formula  system  functional  remark  adlayer formation energy per adsorbate at 16.9/nm², with gaseous NH3 and H2 as reference states [eV]  adlayer formation energy per adsorbate at 17.7/nm², with gaseous NH3 and H2 as reference states [eV]
NH2* on Si-terminated tetragonal MoSi2(112)  1.24 nm² cell  optB88-vdW//rev-vdW-DF2  not checked against measurements; the surface itself rearranges; at best metastable in rev-vdW-DF2  -0.14  -0.04